DFT results

Compound	Space group	Functional	Superconducting critical temperature T_c (isotropic Migdal–Eliashberg, r2SCAN) [K]
SrTc2Ge2	Imma	isotropic Eliashberg theory in r²SCAN	0.9